Formula; Symmetry; System; Method; Result
Ag2Cu3Al8 intermetallic; Cmmm, #65; -; r²SCAN; mean density of states in a window of roughly ±0.4 eV centred on EF 0.242 states/eV per atom
Sc6NiZn5; Cmmm; -; r²SCAN; mean density of states in a window of roughly ±0.4 eV centred on EF 0.678 states/eV per atom
C7Si6Ta; R3m, #160; germanium substituting for carbon (site 7 of 7), 3.57% Ge doping; HSE06; mean density of states in a window of roughly ±0.4 eV centred on EF 0.122 states/eV per atom
europium rhodium aluminum silicide EuRhAl4Si2; P4/mmm, #123; ruthenium substituting for rhodium, site fraction 1/4; HSE06; "mean density of states in a window of roughly ±0.4 eV centred on EF 0.203 states/eV per atom; spin polarization ratio near the Fermi energy 6.67 %; total magnetization of the cell 27.89 μB; largest local spin magnetic moment μ_spin 6.918 μB"
Pd4Te; Fdd2; -; optPBE-vdW; mean density of states in a window of roughly ±0.4 eV centred on EF 0.680 states/eV per atom
ScPt9Sn2 intermetallic; P4/mmm, #123; neutral antisite scandium on the tin sublattice, calculated in a cell of 24 atoms; r²SCAN; mean density of states in a window of roughly ±0.4 eV centred on EF 0.494 states/eV per atom
tungsten arsenide WAs2; C2/m, #12; iridium substituting for tungsten, site fraction 1/12; HSE06; mean density of states in a window of roughly ±0.4 eV centred on EF 0.271 states/eV per atom
gold gallium antimonide Au4Ga3Sb3; P3m1, #156; silver substituting for gold (site 3 of 4), site fraction 1/12; AM05; mean density of states in a window of roughly ±0.4 eV centred on EF 0.370 states/eV per atom